Simulation summary

Task: estimate the rVV10 result for zinc telluride (F4̄3m).
Answer: longitudinal speed of sound 3.67 km/s, transverse speed of sound 1.99 km/s and Debye temperature 211 K
In the lab, ZnTe (F-43m) shows a longitudinal speed of sound of 3.8 km/s (298 K) and a Debye temperature of 223 K (zincblende, from elastic constants, low-temperature limit).

Task: estimate the vdW-DF2 result for monoclinic strontium chromate(VI).
Answer: formation energy -2.76 eV per atom
In experiments on it, the formation enthalpy is -1435 kJ/mol (monoclinic).